Σ29 (730)[001] symmetric tilt grain boundary in bcc Mo
functional: GGA-PBEsol
remark: the same calculation in r2SCAN missed its lab check
grain boundary energy: 2.203 J/m²

Σ5 (001) twist grain boundary in CsCl-type NiAl
functional: RPBE
remark: not checked against measurements
grain boundary energy: 0.990 J/m²

hcp Os twin boundary with twin plane (21-34)
functional: r²SCAN
remark: this method missed its lab check
grain boundary energy: 2.567 J/m²
excess volume per area: 0.33 Å

Σ9 (7 7 10)/(-1 -1 14)[1-10] asymmetric tilt grain boundary in bcc Ta
functional: GGA-PBEsol
remark: the same calculation in r2SCAN missed its lab check; may depend on the cell's size
grain boundary energy: 1.503 J/m²

CsCl-type RhAl with a Σ3 (11-1)/(-1-15)[1-10] asymmetric tilt grain boundary
functional: RPBE
remark: not checked against measurements
grain boundary energy: 0.899 J/m²

19.1° [111] asymmetric tilt grain boundary (-1 5 -4)/(-1 2 -1) in fcc Rh
functional: RPBE
remark: not checked against measurements
grain boundary energy: 1.46 J/m²

the Σ31 (651)[-111] symmetric tilt grain boundary in fcc Ir
functional: RPBE
remark: the same calculation in r2SCAN missed its lab check
grain boundary energy: 1.634 J/m²

Σ5 (210)[001] symmetric tilt grain boundary in fluorite NiSi2
functional: GGA-PBEsol
remark: not checked against measurements; a lower structure may exist
grain boundary energy: 0.893 J/m²

the (211) twin boundary in C11b MoSi2
functional: r²SCAN
remark: not checked against measurements
grain boundary energy: 1.551 J/m²
excess volume per area: 0.22 Å

twin boundary with (212) boundary plane in WSi2 (C11b structure)
functional: RPBE
remark: not checked against measurements
grain boundary energy: 1.839 J/m²

[1-10] asymmetric tilt Σ3 (771)/(113) GB of Ge (diamond structure)
functional: GGA-PBEsol
remark: not checked against measurements; a lower structure may exist
grain boundary energy: 0.281 J/m²

Σ31 (651)[-111] symmetric tilt grain boundary in CsCl-type RuAl
functional: r²SCAN
remark: not checked against measurements
grain boundary energy: 1.578 J/m²
excess volume per area: 0.26 Å

Σ33 (441) symmetric [1-10] tilt grain boundary in fcc copper
functional: GGA-PBEsol
remark: the same calculation in r2SCAN missed its lab check; a lower structure may exist; may depend on the cell's size
grain boundary energy: 0.881 J/m²

Σ15 (5-12)[11-2] symmetric tilt grain boundary in bcc Fe
functional: GGA-PBEsol
remark: the same calculation in r2SCAN missed its lab check; the boundary has opposed moments
grain boundary energy: 2.060 J/m²

Σ43 (556)[1-10] symmetric tilt grain boundary in bcc Nb
functional: GGA-PBEsol
remark: the same calculation in r2SCAN missed its lab check; a lower structure may exist
grain boundary energy: 1.379 J/m²

Σ59 (553)[1-10] symmetric tilt grain boundary in fluorite CoSi2
functional: GGA-PBEsol
remark: not checked against measurements; may include another fault beside the boundary; a lower structure may exist; may depend on the cell's size
grain boundary energy: 1.154 J/m²

Σ39 (752)[-111] symmetric tilt grain boundary in diamond-cubic Si
functional: r²SCAN
remark: not checked against measurements
grain boundary energy: 0.628 J/m²
excess volume per area: 0.06 Å

Σ41 (443)[1-10] symmetric tilt grain boundary in CsCl-type IrAl
functional: r²SCAN
remark: not checked against measurements; may depend on the cell's size
grain boundary energy: 1.475 J/m²
excess volume per area: 0.53 Å

[1-210]-tilt (30-31) symmetric grain boundary in hexagonal close-packed ruthenium
functional: GGA-PBEsol
remark: the same calculation in r2SCAN missed its lab check; a lower structure may exist; may depend on the cell's size
grain boundary energy: 1.833 J/m²

the (22-41)[1-100] symmetric tilt grain boundary in hcp Ti
functional: GGA-PBEsol
remark: the same calculation in r2SCAN missed its lab check; may depend on the cell's size
grain boundary energy: 0.586 J/m²

(701)[010] STGB in β-Sn
functional: r²SCAN
remark: this method missed its lab check; r2SCAN puts another bulk phase lower; may depend on the cell's size; the boundary is a wide layer; sensitive to the k-points
grain boundary energy: 0.223 J/m²
excess volume per area: 0.14 Å

(21-32) twin grain boundary in AlB2-structure TiB2
functional: GGA-PBEsol
remark: not checked against measurements
grain boundary energy: 3.645 J/m²

the Σ59 (7-13)[11-2] symmetric tilt grain boundary in bcc W
functional: RPBE
remark: the same calculation in r2SCAN missed its lab check
grain boundary energy: 2.705 J/m²

Σ13 (431)[-111] symmetric tilt grain boundary in diamond-cubic C
functional: r²SCAN
remark: not checked against measurements
grain boundary energy: 3.504 J/m²
excess volume per area: 0.08 Å

the Σ37 (610)[001] symmetric tilt grain boundary in rock-salt MgO
functional: HSE
remark: not checked against measurements
grain boundary energy: 1.544 J/m²

Σ13 (111) twist grain boundary in fcc Al
functional: r²SCAN
remark: this method missed its lab check
grain boundary energy: 0.318 J/m²
excess volume per area: 0.18 Å

(-201) twin boundary of monoclinic HfO2
functional: GGA-PBEsol
remark: not checked against measurements
grain boundary energy: 1.520 J/m²

asymmetric 61.9° grain boundary (1 -5 5)/(-7 -1 1) (Σ17) in L12 Ni3Si
functional: GGA-PBEsol
remark: not checked against measurements
grain boundary energy: 1.11 J/m²

Σ9 (111)/(-1-15) asymmetrical [1-10] tilt grain boundary in fcc silver
functional: r²SCAN
remark: this method missed its lab check
grain boundary energy: 0.416 J/m²
excess volume per area: 0.23 Å

asymmetric 92° grain boundary (1 1 1)/(-1 5 -4) in C49 ZrSi2
functional: RPBE
remark: not checked against measurements; a lower structure may exist
grain boundary energy: 1.15 J/m²

the (31-44) twin boundary in hcp Hf
functional: GGA-PBEsol
remark: the same calculation in r2SCAN missed its lab check; may depend on the cell's size
grain boundary energy: 0.919 J/m²

the (102)[010] symmetric tilt grain boundary in rutile TiO2
functional: HSE
remark: not checked against measurements; may depend on the cell's size
grain boundary energy: 0.909 J/m²